Calculated properties

r2SCAN predicts that an In atom (neighbours O at 2.06, 2.11, 2.17, 2.19 and 2.25 Å; nearest metal Zn at 2.99 Å; 4.74 Å from the defect) at an O vacancy (charge +1; the missing O was bonded to 2 In and 1 Ga; nearest metals Ga at 1.8 Å, In at 2.3 Å, In at 2.6 Å, Zn at 2.7 Å and Ga at 3.1 Å) in amorphous InGaZnO4 with a low mass density of 4.75 g cm⁻³ (remark: a learned potential made the glass; this form is never the stable one in HSE06) has an integrated s spin density within the atom's PAW sphere of 0.003 electrons, an atomic p spin population (PAW sphere) of 0.002 electrons and a d spin density integrated over the atom's PAW sphere of 0.000 electrons.